{"formula": "TcCdF6", "sg": "R-3", "xc": "DFT-r2SCAN", "field gradient Vzz (F) [×10²¹ V/m²]": 12.4, "field gradient's asymmetry (F)": 0.24}
{"formula": "Ni4Li3KF12", "sg": "Im-3", "xc": "r²SCAN+U", "electron density of states mass [m_e]": 14, "effective density of conduction states at 300 K [per cm³]": 1.3e+21, "distance to the next conduction band of its spin [eV]": 0.00, "hole mass [m_e]": 6.4, "hole density of states mass [m_e]": 12, "effective density of valence states at 300 K [per cm³]": 1e+21}
{"formula": "BaPtAgBi2", "sg": "P4/nmm", "xc": "r²SCAN+rVV10", "mean Bader charge (Ba) [e]": 1.31, "mean Bader charge (Pt) [e]": -1.07, "mean Bader charge (Ag) [e]": -0.23, "mean Bader charge (Bi) [e]": 0.00}
{"formula": "In5PdHf", "sg": "P4/mmm", "xc": "DFT-r2SCAN", "wavelength (dip in reflectance) [nm]": 570, "reflectance (dip in reflectance) [%]": 59}
{"formula": "IrYH3", "sg": "Cmcm", "xc": "DFT-r2SCAN", "plasma frequency [eV]": 4.38, "rms Fermi velocity [×10⁵ m/s]": 9.72, "resistivity times mean free path [×10⁻¹⁶ Ω m²]": 25.2, "lowest plasma frequency [eV]": 0.72, "highest plasma frequency [eV]": 7.51, "resistivity times mean free path along best axis [×10⁻¹⁶ Ω m²]": 8.61}
{"formula": "C4H6AgN3", "sg": "Pna21", "xc": "r²SCAN+SOC", "valence spin splitting [meV]": 0.00, "conduction spin splitting [meV]": 0.00}
{"formula": "C2H8CaO6P2", "sg": "C2/c", "xc": "r²SCAN+rVV10", "mean Bader charge (Ca) [e]": 1.68, "mean Bader charge (H) [e]": 0.21, "mean Bader charge (C) [e]": -0.75, "mean Bader charge (P) [e]": 3.68, "mean Bader charge (O) [e]": -1.54}
{"formula": "Tl6TaVS8", "sg": "P-43m", "xc": "r²SCAN+rVV10", "energy above hull [meV/atom]": 2, "cohesive energy [eV/atom]": 4.00, "density [g/cm³]": 6.54, "formation energy with spin-orbit coupling [eV/atom]": -0.696}
{"formula": "Zr2AgTeO8", "sg": "C2/m", "xc": "r²SCAN shifted to the HSE06 gap", "refractive index at long wavelengths": 2.28, "electronic permittivity": 5.22, "refractive index at 589 nm": 3.03, "birefringence at long wavelengths": 0.553, "birefringence at 589 nm": 2.044, "onset of direct absorption at 1 per μm [eV]": 2.25}
{"formula": "Mn2CoInN", "sg": "P4/mmm", "xc": "DFT-r2SCAN", "field gradient Vzz (Mn) [×10²¹ V/m²]": -7.88, "field gradient's asymmetry (Mn)": 0.17, "quadrupole coupling size (Mn) [MHz]": 62.8, "highest NQR line (Mn) [MHz]": 18.7, "field gradient Vzz (Co) [×10²¹ V/m²]": -5.59, "field gradient's asymmetry (Co)": 0.62}
{"formula": "Nb3MnMg4N8", "sg": "R-3m", "xc": "DFT-r2SCAN", "wavelength (dip in reflectance) [nm]": 540, "reflectance (dip in reflectance) [%]": 19}
{"formula": "AlMgYS4", "sg": "Imma", "xc": "DFT-r2SCAN", "hole mass (along b) [m_e]": 1.3, "hole mass (along c) [m_e]": 1.3, "hole mass (along a) [m_e]": 1.3}
{"formula": "Co3Hf2Sc", "sg": "P4/mmm", "xc": "DFT-r2SCAN", "shear modulus [GPa]": 81.2, "Young's modulus [GPa]": 203, "Poisson ratio": 0.25, "density [g/cm³]": 10.1, "hydrostatic bulk modulus [GPa]": 136, "universal anisotropy index": 0.02}
{"formula": "Sr2ScPuO6", "sg": "P21/c", "xc": "DFT-HSE06", "computed band gap [eV]": 2.84}
{"formula": "GaZr2Ge", "sg": "P21/m", "xc": "DFT-r2SCAN", "elastic constant (C44) [GPa]": 132, "elastic constant (C55) [GPa]": 77.6, "elastic constant (C66) [GPa]": 67.6, "elastic constant (C15) [GPa]": -26.2, "elastic constant (C25) [GPa]": 16.4, "elastic constant (C35) [GPa]": -4.3}
{"formula": "Zn2CuPd3", "sg": "Cmmm", "xc": "DFT-r2SCAN", "nearest neighbours (Pd–Cu) [Å]": 2.59, "nearest neighbours (Pd–Zn) [Å]": 2.60}